Calculated properties

Calculations on In2CuAgTe3S [No. 8] with PET-MAD-S 1.6 (machine-learned potential) yield a bulk modulus of 48 GPa.
With SevenNet-l3i5 (machine-learned potential), we obtain for Ag_Bi^{0} (site 2 of 2) in Bi2AgPtO6 [No. 146] (30-atom cell, from the pure elements) a defect formation energy of 3.20 eV.
Calculations on ZnTl2F4 [No. 139] with DFT-r2SCAN yield a hole mass (harmonic mean over directions) of 1.631 m_e.
Calculations on Cd3ZnZr8O2 [No. 1] with vdW-DF-cx yield a calculated band gap of 0.00 eV.
With r2SCAN+D4, we obtain for an isolated sheet of Bi2S2Se [No. 166] (1 layer) an energy of formation of -0.40 eV per atom.
Calculations on Ge_Al^{0} (site 3 of 3) in Al5Ge [No. 65] (36-atom cell) with DFT-HSE06 yield a density of states within about 0.4 eV of the Fermi level of 0.353 states/eV per atom.
Calculations on Ti_Co in Heusler SnCo2Mn (1 in 16) with PBEsol+DMFT yield a largest lasting moment of a d shell in the paramagnet of 3.570 μB and a largest instantaneous moment of a d shell of 3.714 μB.
Calculations on an isolated sheet of SnCu2Cl6 [No. 146] (2 layers) with rVV10 (remark: doubtful) yield an ionization potential of 6.20 eV.